First-principles data

With DD-RSH-CAM with spin-orbit coupling, we obtain for MgLuNaSe3 in No. 160 a computed lowest direct band-to-band transition energy minus band gap in DD-RSH-CAM of 0.59 eV.
With HSE06, we obtain for AgTlSe in No. 62 a computed band-gap energy of 1.06 eV.